With DFT-r2SCAN, we obtain for Gd4O4Se4V (C2/m) an energy of formation of -2.77 eV per atom.

Calculations on Co24Zn7GaN6 (R-3m) with DFT-r2SCAN yield an energy of formation of 0.00 eV per atom.

Calculations on the Er-Ru-Rh-Pt compound Er16Ru3Rh3Pt42 (R3m) with DFT-r2SCAN yield an energy of formation of -1.05 eV per atom.

Calculations on copper nickel scandium sulfide (CuNiSc4S8) (F-43m) with DFT-r2SCAN yield an energy of formation of -1.61 eV per atom.

Calculations on the Ti-Nb-Re-Hg compound Ti4Nb4Re4Hg3 (I4/mmm) with DFT-r2SCAN yield an energy of formation of -0.27 eV per atom.

With HSEsol, we obtain for BeMg20SSe20 (P1) an energy of formation of -1.38 eV per atom.

With r²SCAN+U, we obtain for Ca6KO8 (P4/nmm) an energy of formation of -2.78 eV per atom.

With DFT-r2SCAN, we obtain for Rb5Mn2O8(O2)2 (C2/m) an energy of formation of -1.47 eV per atom.

With DFT-r2SCAN, we obtain for AlMg2O6Sb (R-3) an energy of formation of -2.54 eV per atom.

With DFT-r2SCAN, we obtain for scandium carbodiimide (Sc2(CN2)3) (R-3c) an energy of formation of -0.87 eV per atom.

Calculations on dipotassium selenide (K2Se) (Pnma) with DFT-HSE06 yield an energy of formation of -1.18 eV per atom. In the lab, K2Se (Fm-3m) shows a formation enthalpy of -395 kJ/mol (298 K).

Calculations on calcium tin selenide (Ca3SnSe4) (Cmmm) with DFT-HSE06 yield an energy of formation of -1.73 eV per atom.

Calculations on baria (BaO) (P6_3/mmc) with r²SCAN+rVV10 yield an energy of formation of -2.76 eV per atom. When BaO (cubic, Fm-3m) is measured, the formation enthalpy is -548.1 kJ/mol (298 K).

Calculations on the Sr-In compound Sr5In (Cmcm) with DFT-r2SCAN yield an energy of formation of -0.20 eV per atom.

Calculations on lutetium zirconium nitride (Lu8Zr7N6) (R-3m) with DFT-r2SCAN yield an energy of formation of -1.14 eV per atom.

Calculations on HO2Tl (Pmn2_1) with r²SCAN+rVV10 yield an energy of formation of -0.94 eV per atom.

With DFT-PBEsol, we obtain for Y5Ge3C (P63/mcm) an energy of formation of -0.81 eV per atom.

Calculations on Ge8Hf5Sc3Se24Y (Cm) with r²SCAN+D4 yield an energy of formation of -1.12 eV per atom.

With DFT-r2SCAN, we obtain for ordered WTe0.5Se1.5 (P6_3/mmc) an energy of formation of -0.47 eV per atom.

Calculations on Ac3Ba2HN2O2 (I4/mmm) with r²SCAN+rVV10 yield an energy of formation of -1.73 eV per atom.

With r²SCAN+rVV10, we obtain for lead tin telluride (PbSn7Te8) (R3m) an energy of formation of -0.30 eV per atom.

Calculations on nickel indium carbide (Ni3InC) (P6_3/mmc) with DFT-r2SCAN yield an energy of formation of 0.09 eV per atom.

With DFT-r2SCAN, we obtain for chromium mercury phosphide (CrHg8P15) (P3m1) an energy of formation of 0.05 eV per atom.

Calculations on AsCrNb10Te15V (Pm) with DFT-r2SCAN yield an energy of formation of -0.51 eV per atom.